Computed values

According to OFR2, orthorhombic MnFe3PdNi3 [Imm2] has a net spin moment of 1.69 Bohr magnetons per atom. According to DFT-LDA, Ru3CoPtNi [P4mm] has a net spin moment of 0.16 Bohr magnetons per atom. According to DFT-LDA, BaTaCoO6 [P312] has a net spin moment of 0.22 Bohr magnetons per atom. At the MVS level, tetragonal InMnRh2 [P4/mmm] shows a net spin moment of 1.19 Bohr magnetons per atom.